W2PtNi (Pmm2) | optB86b-vdW | density of electronic states g(E) within roughly 0.2 eV on either side of the Fermi level 0.703 states/eV per atom | mean Fermi velocity ⟨v<sub>F</sub>⟩ 3.679 10⁵ m/s
NiIn<sub>2</sub>SnBi (P3m1) | LDA (VWN) | density of electronic states g(E) within roughly 0.2 eV on either side of the Fermi level 0.508 states/eV per atom